Computed values

At the HSE06 on r2SCAN geometries level, a Ga atom (bonded to 4 O; 3.60 Å from the defect) at an O vacancy (charge 0; the missing O was bonded to 1 In and 2 Ga; nearest metals Ga at 1.5 Å, Ga at 1.7 Å, In at 2.2 Å, Ga at 3.5 Å and Ga at 3.6 Å) in amorphous indium-gallium oxide (1:5 In:Ga) (remark: such values missed their lab check; a learned potential made the glass) shows a gallium-71 quadrupolar coupling C_Q of 30.5 MHz.
According to r2SCAN+rVV10, a C atom (bonded to 3 H and C) of intact adsorbed EtSH on clean (101)-oriented anatase-type TiO₂ surface (θ = 0.86 nm⁻²) has a bond distance R(C–H) of 1.09 angstrom, a bond length d(C-C) of 1.52 angstrom and a height z (z = 0 at the top heavy atom of the adsorbate-free surface) of 2.7 angstrom.
At the r2SCAN meta-GGA level, a Ga atom (neighbours O at 1.81, 1.90, 1.91, 1.94 and 2.15 Å; nearest metal Ga at 2.94 Å; 3.14 Å from the defect) at an O vacancy holding one H (charge 0; as H on metal; the missing O was bonded to 2 Ga and 1 Zn; nearest metals Ga at 1.6 Å, Zn at 2.1 Å, Ga at 2.8 Å, Ga at 3.1 Å and Ga at 3.2 Å) in amorphous Ga-Zn oxide (Ga:Zn = 5:1) (remark: a learned potential made the glass; this form is never the stable one in HSE06) shows a s-projected atomic spin population (PAW sphere) of 0.004 electrons, a p-projected spin density integrated over the atomic PAW sphere of 0.001 electrons and a l = 2 spin population in the atom's PAW augmentation sphere of 0.000 electrons.
According to r2SCAN+rVV10, a Si dangling bond (backed by two Si and one Ge, a centre of the Pb family) near the interface of SiO₂ on fully strained Si₀.₇₅Ge₀.₂₅(001) (a_∥ = a_Si) (0.9 Å into the Si0.75Ge0.25 from interface 1, total charge 0, reaction: Si-F + H2O → Si-OH + HF) (remark: one path at one site in one model; the reactants have a lower arrangement; not checked against measurements) has a forward reaction barrier of 0.88 eV and an E_FS − E_IS of -0.04 eV.
At the RPBE level, Cd substituting for Ti at the (11-21)[1-100] symmetric tilt grain boundary in hcp Ti (1 Cd atom per 0.25 nm² of GB, loaded normal to the GB at 0 K, lateral dimensions fixed, 36-site bicrystal, minimum width 5.1 Å, GB spacing 13 Å, strain relative to the clean bicrystal length, tension positive) (remark: a lower structure of the boundary may exist; the cell's two boundaries interact; the boundary hardly binds this guest, so it's unlikely to reach this coverage; not fully relaxed) shows an axial stress at an applied strain of 15% of 7.5 GPa.
According to r2SCAN meta-GGA, cleavage on the (010) plane of TiSi (space group #62) (isotypic with FeB, axes ordered b < c < a, fracture between layers 1.82 Å apart, Ti and Si exposed on both fracture faces) has a cleavage stress σ at an opening of 1.4 Å (unrelaxed) of 14.0 GPa, a cleavage stress σ at an opening of 1.9 Å (unrelaxed) of 6.68 GPa, a cleavage stress σ at an opening of 2.6 Å (unrelaxed) of 2.73 GPa and a cleavage stress σ at an opening of 3.6 Å (unrelaxed) of 0.80 GPa.
According to transition-state theory on PBEsol with r2SCAN+rVV10's prefactor, a Sn adatom on Ru(0001) (remark: the same calculation in r2SCAN+rVV10 missed its lab check on barriers; only a scale, as the barrier is under 3 kT) has a surface-diffusion hop rate per path, lowest-barrier direction, 250 °C of 1.6e+11 s⁻¹ and a surface-diffusion hop rate per path, lowest-barrier direction, 400 °C of 2.7e+11 s⁻¹.
At the harmonic transition-state theory on optB88-vdW//rev-vdW-DF2 level, the reaction MoH2(EtCp)2* → MoH2(cyclo[C(CH2CH2)CHCHCHCH])(EtCp)* + H* on Mo(110) precovered with 1.7 (EtCp) per nm² (periodic surface cell of 1.75 square nanometres) (remark: the same calculation in rev-vdW-DF2 missed its lab check on clean surfaces' barriers; may be too fast, as any rise to the separated fragments isn't counted) shows a log10 of the reactive sticking coefficient at 300 °C, neglecting site blocking by the layer of 0.0.
At the r2SCAN meta-GGA level, one impact of a neutral 25 eV Kr atom on initially adsorbate-free p(2×2) asymmetric-dimer Si(100) slab with F added at an areal density of 13.5 nm⁻² (perpendicular incidence, path 0.72 Å from F lying 1.0 Å above the top and 1.81 Å from Si lying 0.2 Å below the top, slab temperature 0 K, at the time of largest force on the projectile) (remark: not checked against measurements; one trajectory, not a mean) shows an E_pot relative to the resting slab plus the isolated projectile of 6.53 eV.
At the DD-RSH-CAM level, a platinum atom occupying a cadmium lattice site (PtCd) in ordered Mg₀.₇₅Cd₀.₂₅Te (space group #215) (ordered alloy) shows a most positive stable charge of 1 e and a minimum stable charge q_min of -2 e.
According to rev-vdW-DF2, an ordered monolayer of the sulfonic acid C8H18O3S (R-SO3H → RSO3* + H*, R = octyl, H* on a surface anion) on adsorbate-free AlN(101̄0) (areal density 2.59 nm⁻², 2-molecule supercell) (remark: this kind of calculation missed its lab check; such tilts were far too large) has an average angle between the molecular tails and the surface normal of 60.5 °.
According to DFT-LDA, a bilayer of H-WSTe (Te-W-S from the bottom) on H-WSTe (S-W-Te from the bottom) sliding from AbA BcB to AbA CaC stacking (sites lettered from the bottom, anions in capitals) (remark: the same calculation in r2SCAN+rVV10 missed its lab check) has a width of a shear domain wall in the Frenkel–Kontorova model of 4.25 nm.